Calculated properties

When aluminum sulfide in R-3c, rhombohedral is calculated with DFT (r2SCAN), the electronic permittivity is 6.44, the lowest optical vibration at Γ is 174 cm⁻¹, the highest vibration at Γ, with the longitudinal shift is 487 cm⁻¹ and the mean frequency of the polar vibrations is 285 cm⁻¹.

We ran DFT (r2SCAN) on Ga2Ba3N4 in Pnna, orthorhombic and found that its electronic permittivity is 6.36, its lowest optical vibration at Γ is 27 cm⁻¹, its highest vibration at Γ, with the longitudinal shift is 611 cm⁻¹ and its mean frequency of the polar vibrations is 55 cm⁻¹.

When SrLi4Ge2O7 in Cc, monoclinic is calculated with DFT (r2SCAN), the electronic permittivity is 2.94, the lowest optical vibration at Γ is 73 cm⁻¹, the highest vibration at Γ, with the longitudinal shift is 834 cm⁻¹ and the mean frequency of the polar vibrations is 151 cm⁻¹.

We ran DFT (r2SCAN) on double perovskite TaScBa2O6 and found that its electronic permittivity is 4.55, its lowest optical vibration at Γ is 112 cm⁻¹, its highest vibration at Γ, with the longitudinal shift is 812 cm⁻¹ and its mean frequency of the polar vibrations is 176 cm⁻¹.

We ran DFT (r2SCAN) on La2GeF2 in P-3m1, trigonal and found that its electronic permittivity is 9.82, its lowest optical vibration at Γ is 92 cm⁻¹, its highest vibration at Γ, with the longitudinal shift is 358 cm⁻¹, its lowest polar vibration is 121 cm⁻¹ and its static birefringence is 2.17.

We ran DFT (r2SCAN) on ZnBeSi2O6 in R-3 and found that its electronic permittivity is 2.42.

We ran hybrid DFT (HSE06) on NaInC2O6 in C2/c, monoclinic and found that its electronic permittivity is 2.61, its lowest optical vibration at Γ is 80 cm⁻¹ and its highest vibration at Γ, with the longitudinal shift is 1663 cm⁻¹.

When Al3GaO6 in Pna2_1, orthorhombic is calculated with DFT (r2SCAN), the electronic permittivity is 3.22, the lowest optical vibration is 106 cm⁻¹, the highest vibration at Γ, with the longitudinal shift is 882 cm⁻¹ and the polar coupling factor 1/ε∞ − 1/ε0 is 0.230.